Simulation summary

- InAl2GaAs2Sb2 (Pm), +0.75% biaxial strain in the (010) plane: MS0 mean atomic volume 27.7 A^3/atom